compound; symmetry; functional; result
LaY2Bi3; P-3m1; r2SCAN+rVV10; DOS at E_F with SOC 0.16 per eV per atom
Ta4V3; P6/mmm; r2SCAN meta-GGA; "DOS at E_F with SOC 0.87 per eV per atom; cohesion energy calculated with SO coupling 6.33 eV/atom"